Calculated properties

| compound | space group | system | functional | result |
|---|---|---|---|---|
| La2Cu4Ge3As | P4mm | Si substituting for Ge (site 1 of 3), 1 in 9 | SG4 | density of states within about 0.4 eV of the Fermi energy 0.259 states/eV per atom |
| Y3Au2Zn3 | Cmcm | - | DFT (PBEsol) | K<sub>0</sub> 84 GPa |